At the PET-OMat-S (machine-learned potential) level, CInTiW in No. 186 shows an elastic constant C44 of 104.9 GPa, a Poisson's ratio (Hill average) of 0.248, a longitudinal speed of sound in a polycrystal of 5.246 km/s, a transverse speed of sound in a polycrystal of 3.036 km/s and an elastic Debye temperature of 409.0 K.

At the DFT-LDA level, S2Sc2Te in No. 164 shows a formation energy of -1.74 eV/atom.

According to HSE12s, CaCuLaNi in No. 38 has a volume of 24.1 Å³/atom.

According to r²SCAN, InPd7 in No. 139 (+2% uniaxial strain along [100]) has a volume of 15.5 Å³/atom.

At the HSE level, Ba2FO3Sc in No. 129 shows an electron effective mass of 0.64 m_e.

According to r2SCAN-L, wolframite-type NbO4Sc (+3% biaxial strain in the (001) plane) has a volume of 12.1 Å³/atom.

At the r²SCAN level, BaFGeSc in No. 129 shows a lattice constant a of 4.669 Å, a lattice constant c of 9.300 Å, a density of 4.487 g/cm³, a mean distance to the nearest neighbour of 2.703 Å, a shortest distance from F to its first shell of neighbours of 2.686 Å and a longest distance from F to its first shell of neighbours of 2.686 Å.

At the DFT-LDA level, WSi3C4 in Amm2 (-1.5% biaxial strain in the (001) plane) shows a density of states within about 0.2 eV of the Fermi level of 0.274 states/eV per atom.

At the DFT-LDA level, BaCu2Se2 in No. 164 shows a formation energy of -0.85 eV/atom.

According to HISS, RuTiV2 in No. 216 (at 3 GPa) has a density of states within about 0.2 eV of the Fermi level of 0.947 states/eV per atom and a mean Fermi velocity of 4.390 10⁵ m/s.

According to BEEF-vdW, Au2CuGeSr in No. 44 (on the lattice of SrAu2AgGe) has a density of states within about 0.2 eV of the Fermi level of 0.428 states/eV per atom.

According to DFT-LDA, BaBiBrCa in No. 166 has a formation energy of -1.69 eV/atom.

According to TM, MoMn2Pt in P4/mmm (remark: doubtful: it relaxed to a cell whose proportions differ from the given one's by over 8%) has a volume of 13.7 Å³/atom.

At the GLLB-SC level, B4AsP3 in P-43m shows a hole mass (harmonic mean over directions) of 0.298 m_e.

At the PET-OMAD-S (machine-learned potential) level, CdP4STl4 in No. 160 shows a shear modulus (Hill average) of 27.03 GPa, a Young's modulus (Hill average) of 69.10 GPa, an elastic constant C11 of 96.70 GPa, an elastic constant C12 of 33.92 GPa, an elastic constant C13 of 26.43 GPa and an elastic constant C33 of 100.7 GPa.

At the r²SCAN level, ordered In0.5Al0.5N in No. 166 (+1.2% biaxial strain in the (0001) plane) shows a strain normal to the (0001) plane of -0.442 %.

According to MS-B86bl, Al2O3 in No. 12 (on the lattice of Ga2O3) has a computed band gap of 4.28 eV. As measured, unstrained Al2O3 (θ, C2/m) has a band gap of 7.4 eV.

According to HSE, GaO6Y3 in No. 146 (remark: doubtful: it includes the strain energy of another functional's geometry) has an energy of mixing from Ga2O3 and Y2O3 in the R-3c structure of 58.46 meV/atom.

At the WC level, Pb3SSe2 in No. 15 shows a computed band gap of 0.27 eV.

According to HISS+SOC, TaZr2 in No. 65 (on the lattice of TaNb2) has a density of states within about 0.2 eV of the Fermi level of 1.275 states/eV per atom.

According to PET-OMat-S (machine-learned potential), CoCr2 in No. 227 (remark: without LO-TO splitting) has a highest zone-center phonon of 369 cm-1.

At the BLYP+D3(BJ)-ATM level, CdAs2 in I4122 (-4.5% biaxial strain in the (110) plane) shows a lowest optical phonon at the zone centre (negative if imaginary) of 32.28 cm⁻¹.

According to HISS, MgNb2Ir3 in P4/mmm has a computed band gap of 0.00 eV.

According to HSE, Cu3Ga2Y in No. 65 (on the lattice of YCu3Al2) has a density of states within about 0.2 eV of the Fermi level of 0.315 states/eV per atom.

According to mBEEF, Al2AsIn2P3 in No. 35 has a volume of 23.5 Å³/atom.

According to MACE-MPA-0 (machine-learned potential), Al3RuTaTi in No. 38 has a shear modulus (Hill average) of 45.67 GPa, a Young's modulus (Hill average) of 125.0 GPa, a Poisson's ratio (Hill average) of 0.369, a longitudinal speed of sound in a polycrystal of 5.466 km/s, a transverse speed of sound in a polycrystal of 2.494 km/s and an elastic Debye temperature of 335.8 K.

At the vdW-DF3-opt1 level, CdMg2Se3TeZn in No. 25 (remark: doubtful) shows a hole mass (harmonic mean over directions) of 0.319 m_e.

At the r²SCAN level, Al3As2InP2 in No. 35 shows a volume of 22.9 Å³/atom.

According to LC-ωPBE, AlRbTe2 in No. 15 has a computed smallest direct gap of 7.557 eV.

At the r²SCAN level, Ti3Si4C7 in R3m (+2% biaxial strain in the (10-10) plane) shows a volume of 11.8 Å³/atom.

According to GGA-PBEsol, N2PSeTi4 in No. 187 has a bulk modulus of 197 GPa.

At the MVS level, Au3Mn2 in No. 139 (remark: not the ground state) shows a magnetic moment of 1.73 μB/atom.